Simulation summary

PBEsol gives a Ge_Bi center in BiAu₃Mg₂ [P4/mmm, No. 123] (1/4 substitution) a DOS within ~0.4 eV of EF of 0.376 states/eV per atom.
r2SCAN gives a Cu_Au center in Zn₃Au₄Ti [P4/mmm, No. 123] (1/16 substitution) a substitutional energy of 0.4 eV.
HISS predicts that GaIn₃As₃Sb [P1, No. 1] has a calculated energy gap between occupied and unoccupied states of 0.124 eV.
v2-sregTM gives V₂MnBaK₂O₈ [P3̄m1, No. 164] a highest spin magnetic moment among all atomic sites of 4.422 μ_B.
MS0 predicts that a B₅P₂AsSb₂(112̄0) slab [R3m, No. 160] (5.2-Å-thick slab) (remark: doubtful: it includes the strain energy of another functional's geometry) has a surface energy of 1.4 J m-2.
PBEsol gives an As_O center (site 1 of 4) in Al₄SrO₇ [C2/c, No. 15] (1/28 substitution) a substitutional energy of 7.5 eV.
r2SCAN+rVV10 predicts that a P_N center in Mn₆CN₂ [P3̄1m, No. 162] (1/6 substitution) has a substitutional energy of 1.5 eV.
PET-OMAD-S (machine-learned potential) gives a Va_Mg× center in Pd₂La₂Mg [P4/mbm, No. 127] (pure-element reservoirs, 30-atom supercell) a formation enthalpy of 1.0 eV.
r2SCAN predicts that La substituting for Ba (next to 4 Cl and 2 Si) in Ba4SiCl4 [C2/m] (1 in 12) has a calculated largest Eg near the Fermi energy of 0.491 eV and a calculated energy gap between occupied and unoccupied states of 0.000 eV.
PBEsol+SOC gives TlU₂Se₆ [Immm, No. 71] a DOS within ~0.2 eV of EF of 1.252 states/eV per atom, a highest spin magnetic moment among all atomic sites of 1.389 μ_B and a max. abs. orbital moment on a single atom of 1.804 μ_B.
HSE06 predicts that a Va_Cu× center in Al₃Cu₂NiHf₂Sc [Amm2, No. 38] (cell size N_atoms = 36) has a DOS within ~0.4 eV of EF of 0.440 states/eV per atom.
MS-PBEl gives a PtRu(112̄0) slab [R3̄m, No. 166] (4.1-Å-thick slab) (remark: doubtful: it includes the strain energy of another functional's geometry) a surface energy of 2.6 J m-2.
HSE06 gives a NiRuTi₂Sb₂(110) slab [I4̄2d, No. 122] (8.5-Å-thick slab) an electron affinity χ of 3.8 eV.
HLE17 predicts that a B1 AmP(110) slab (8.0-Å-thick slab) has a work function φ of 4.0 eV.
MACE-MPA-0 (machine-learned potential) predicts that a Hf_Ca center in GaPt₇Ca₂Si₃ [I4̄m2, No. 119] (1/4 substitution) has a substitutional energy of 0.5 eV.
PBEsol gives a Cs₃F₂Cl(101̄0) slab [P3̄m1, No. 164] (11.4-Å-thick slab) a VBM depth below vacuum of 5.3 eV.
PBEsol gives a Pt₂La₅(001) slab [C2/c, No. 15] (7.2-Å-thick slab) a work function φ of 3.0 eV.
HSE06 gives La substituting for Sc (site 2 of 2) in YScO3 [R3] (1 in 8) an a-axis lattice constant of 5.697 Å, a unit-cell edge length c of 14.59 Å, a mean distance between the dopant and its 6 nearest neighbours of 2.574 Å and a per-atom volume change ΔV/V0 of 0.773 %.
r2SCAN gives InHgCsCl₆ [P312, No. 149] an average electron effective mass of 0.77 m_0.
r2SCAN+D3(BJ)-ATM gives a CdCaBaSb₂(100) slab [Cmc2₁, No. 36] (7.1-Å-thick slab) an electron affinity χ of 3.2 eV.
MACE-MPA-0 (machine-learned potential) gives an AlNi₆Ti₅(001) slab [Immm, No. 71] (6.0-Å-thick slab) a surface energy of 1.8 J m-2.
DSH gives a Va_Sr× center in SrB₂MnO₆ [R3̄, No. 148] (cell size N_atoms = 40) a calculated largest Eg near the Fermi energy of 2.635 eV, a calculated energy gap between occupied and unoccupied states of 0.065 eV, a net spin magnetic moment per cell of 10 μ_B and a highest spin magnetic moment among all atomic sites of 3.087 μ_B.
PBEsol gives a TiK₂Br₄I₂(001) slab [C2/m, No. 12] (6.2-Å-thick slab) a surface energy of 0.1 J m-2.
EV93 gives a VY₂AsO₈(100) slab [I4̄m2, No. 119] (3.5-Å-thick slab) a VBM depth below vacuum of 6.6 eV.
r2SCAN predicts that a (110) film of Sr3Zn2Sn4 (about 9 Å thick (on the ordered crystal's own axes)) has a work function φ of 3.2 eV.
HSE06 gives the (110) surface of FrTlCl3 [Fm-3m] (7.8 Å film) a calculated energy band gap of 3.0 eV.
LDA predicts that a Ni_Sn center in chalcopyrite SnZnAs₂ [I4̄2d, No. 122] (1/8 substitution) (remark: doubtful: it includes the strain energy of another functional's geometry) has a substitutional energy of 1.2 eV.
PBEsol gives a Va_Si× center in Ru₂ZrSi₂ [I4/mmm, No. 139] (cell size N_atoms = 25) a DOS within ~0.4 eV of EF of 0.561 states/eV per atom.
r2SCAN gives a Va_Cr× center in CrFrN₂ [Fd3̄m, No. 227] (cell size N_atoms = 32) a DOS within ~0.4 eV of EF of 0.185 states/eV per atom.
r2SCAN predicts that Ba₄PoI₄ [C2/m, No. 12] has a smallest interatomic separation of 3.439 Å.
r2SCAN gives CuFe₃Sc₂ [P6₃/mmc, No. 194] a net magnetization of 0.9 μB per atom.
MEAM (force field) gives a Pt₂Fe(001) slab [I4₁/amd, No. 141] (11.5-Å-thick slab) a surface energy of 2.7 J m-2.